* neutral Ar atom interacting with a neutral Xe atom in vacuum, lowest electronic state found, positive if the Xe end is positive: scalar-relativistic r2SCAN dipole moment μ at an interatomic distance of 0.6 Å -1.41 D, dipole moment μ at an interatomic distance of 0.7 Å 0.70 D, dipole moment μ at an interatomic distance of 0.8 Å 0.38 D, dipole moment μ at an interatomic distance of 0.9 Å -0.84 D, dipole moment μ at an interatomic distance of 1 Å -1.11 D, dipole moment μ at an interatomic distance of 1.1 Å -1.11 D
* In-site-doped InAs (F-43m) with 6.6×10²⁰ Si atoms per cm³ (3.7% of that sublattice), periodic array of neutral dopants, at the undoped r2SCAN+rVV10 lattice, no spin-orbit coupling: TASK on r2SCAN geometries (remark: not checked against measurements) number of free electrons per dopant atom 1